{"compound": "ScRhGaAl4", "space_group": "P4/mmm", "method": "DFT (r2SCAN)", "number of 3d electrons per scandium atom in filled states": 2.2, "barycentre of the filled part of the Sc 3d band referenced to the Fermi energy [eV]": -2.22, "number of 4d electrons per rhodium atom in filled states": 8.5, "barycentre of the filled part of the Rh 4d band referenced to the Fermi energy [eV]": -3.74, "number of 4s electrons per gallium atom in filled states": 1.0, "barycentre of the filled part of the Ga 4s band referenced to the Fermi energy [eV]": -6.92}
{"compound": "Sc2ZrSnC", "space_group": "P4/mmm", "method": "DFT (r2SCAN)", "ε2^inter(3 eV)": 15, "ε2^inter(5 eV)": 11}
{"compound": "K2HgPo2", "space_group": "Ibam", "method": "r2SCAN+rVV10", "number of 3p electrons per potassium atom in filled states": 6.0, "occupied K 3p band centre relative to the VBM [eV]": -14.11, "number of 5d electrons per mercury atom in filled states": 10, "occupied Hg 5d band centre relative to the VBM [eV]": -6.77, "number of 6p electrons per polonium atom in filled states": 5.0, "occupied Po 6p band centre relative to the VBM [eV]": -1.22}
{"compound": "C16H15N3O", "space_group": "P2_1", "method": "r2SCAN+rVV10", "number of 2p electrons per carbon atom in filled states": 2.8, "occupied C 2p band centre relative to the VBM [eV]": -4.53, "number of 1s electrons per hydrogen atom in filled states": 0.7, "occupied H 1s band centre relative to the VBM [eV]": -5.22, "number of 2p electrons per oxygen atom in filled states": 4.6, "occupied O 2p band centre relative to the VBM [eV]": -3.04}
{"compound": "Ba3Ca2Au4Zn2", "space_group": "P-3m1", "method": "DFT (r2SCAN)", "volume [Å^3/atom]": 30}
{"compound": "Pd5Cu2Si", "space_group": "Pbam", "method": "DFT (r2SCAN)", "reflectance at 450 nm [%]": 54, "reflectance at 550 nm [%]": 58, "reflectance at 633 nm [%]": 62, "reflectance at 650 nm [%]": 62}
{"compound": "BaCa2ZnO4", "space_group": "Cmcm", "method": "DFT (r2SCAN)", "convex hull distance ΔE_hull [meV per atom]": 24, "cohesive energy (E_coh) [eV/atom]": 5.10, "crystal density [g/cc]": 4.84}
{"compound": "Sr2AgSb2", "space_group": "C2/m", "method": "hybrid DFT (HSE06)", "calculated energy gap including spin-orbit interaction [eV]": 0.00}
{"compound": "Rb3YCl6", "space_group": "C2/c", "method": "r2SCAN with spin–orbit coupling", "energy separation of the spin-split valence bands [meV]": 0.00, "linear-in-k valence-band spin-splitting parameter [eV Å]": 0.00, "spin splitting ΔCB [meV]": 0.00, "spin-splitting parameter α of the conduction band [eV Å]": 0.00}
{"compound": "C14H14CuN4O6", "space_group": "P-1", "method": "r2SCAN+rVV10", "number of 3d electrons per copper atom in filled states": 9.2, "occupied Cu 3d band centre relative to the VBM [eV]": -2.13, "number of 2p electrons per carbon atom in filled states": 2.4, "occupied C 2p band centre relative to the VBM [eV]": -5.81, "number of 2p electrons per oxygen atom in filled states": 4.6, "occupied O 2p band centre relative to the VBM [eV]": -4.51}
{"compound": "TiRuRhZn", "space_group": "F-43m", "method": "DFT (r2SCAN)", "reflectance at 450 nm [%]": 57, "reflectance at 550 nm [%]": 50, "reflectance at 633 nm [%]": 51, "reflectance at 650 nm [%]": 52}
{"compound": "LaPdGa2Ge", "space_group": "Imm2", "method": "DFT (r2SCAN)", "volume [Å^3/atom]": 20}
{"compound": "Tl6MnI8", "space_group": "P-31m", "method": "r2SCAN+U+rVV10", "EFG Vzz (Tl) [×10²¹ V/m²]": 6.73, "asymmetry parameter of the electric field gradient at Tl": 0.09, "EFG Vzz (Mn) [×10²¹ V/m²]": 0.60, "asymmetry parameter of the electric field gradient at Mn": 0.00, "modulus of the manganese nuclear quadrupole coupling e²Qq/h [MHz]": 4.75, "highest nuclear quadrupole resonance frequency of manganese [MHz]": 1.43}
{"compound": "Rb2LaSmO4", "space_group": "P2/m", "method": "DFT (r2SCAN)", "energy offset between the first and second valence bands [eV]": 0.07}
{"compound": "Ca2Ni4ZnGe3", "space_group": "P-4m2", "method": "DFT (r2SCAN)", "ε′(633 nm)": -7.9, "ε2 at 633 nm": 13}
{"compound": "GdRu2Ge2", "space_group": "I4/mmm", "system": "155Gd Mössbauer resonance", "method": "DFT (r2SCAN)", "δ(Gd) relative to the SmPd3 source [mm/s]": 0.51, "e²qQ for Gd [mm/s]": -8.38, "EFG Vzz (Gd) [×10²¹ V/m²]": -19.0, "asymmetry parameter of the electric field gradient at Gd": 0.00}
{"compound": "Y7Pd2Te2", "space_group": "Imm2", "method": "DFT (r2SCAN)", "average Bader charge of Y [e]": 1.30, "average Bader charge of Pd [e]": -2.83, "average Bader charge of Te [e]": -1.70}
{"compound": "V6GeAs", "space_group": "Pm-3", "method": "DFT (r2SCAN)", "minimum V–V interatomic distance [Å]": 2.34, "distance between the nearest vanadium and arsenic atoms [Å]": 2.63, "distance between the nearest vanadium and germanium atoms [Å]": 2.64}
{"compound": "CsAs4O6Br", "space_group": "P6/mmm", "method": "r2SCAN+rVV10", "number of 2p electrons per oxygen atom in filled states": 4.9, "occupied O 2p band centre relative to the VBM [eV]": -3.87, "number of 4p electrons per bromine atom in filled states": 5.6, "occupied Br 4p band centre relative to the VBM [eV]": -1.16}
{"compound": "IrI2Br", "space_group": "C2/m", "method": "r2SCAN+rVV10", "EFG Vzz (I) [×10²¹ V/m²]": -71.0, "asymmetry parameter of the electric field gradient at I": 0.32, "modulus of the iodine nuclear quadrupole coupling e²Qq/h [MHz]": 1181, "highest nuclear quadrupole resonance frequency of iodine [MHz]": 347, "EFG Vzz (Br) [×10²¹ V/m²]": -42.0, "asymmetry parameter of the electric field gradient at Br": 0.37}
{"compound": "SbOF3", "space_group": "Cmcm", "method": "r2SCAN+rVV10", "modulus of the oxygen nuclear quadrupole coupling e²Qq/h [MHz]": 10.8, "highest nuclear quadrupole resonance frequency of oxygen [MHz]": 3.23}
{"compound": "LiTlRuBr6", "space_group": "P312", "method": "r2SCAN+rVV10", "distance between the nearest ruthenium and bromine atoms [Å]": 2.49, "distance between the nearest lithium and bromine atoms [Å]": 2.66, "distance between the nearest thallium and bromine atoms [Å]": 3.17}
{"compound": "NaGeAsSe3", "space_group": "P2_1/m", "method": "r2SCAN+rVV10 shifted to the HSE06 gap", "calculated offset of the absorption onset above the band gap [eV]": 0.21, "energy at which direct absorption first reaches 10 per micrometre [eV]": 1.76, "optical absorption coefficient for vertical transitions at a wavelength of 589 nm [per μm]": 19, "ideal PCE at 0.5 μm absorber thickness (direct transitions only) [%]": 26.4}
{"compound": "HoICl2", "space_group": "C2/m", "method": "r2SCAN+rVV10 shifted to the HSE06 gap", "remark": "4f levels left out", "energy at which direct absorption first reaches 1 per micrometre [eV]": 4.75, "calculated offset of the absorption onset above the band gap [eV]": 0.29, "energy at which direct absorption first reaches 10 per micrometre [eV]": 4.84, "optical absorption coefficient for vertical transitions at a wavelength of 589 nm [per μm]": 0.00, "ideal PCE at 0.5 μm absorber thickness (direct transitions only) [%]": 0.0}